Mg₃MoO₆ (R3) by r²SCAN, an upper bound => energy gain from the polar distortion 46.9 meV/atom, barrier height ΔE for switching the polarization from +P to −P 68.6 meV/atom
Ca₂W₃O₈ (Cm) by r²SCAN+U, an upper bound => energy gain from the polar distortion 70.6 meV/atom, barrier height ΔE for switching the polarization from +P to −P 70.6 meV/atom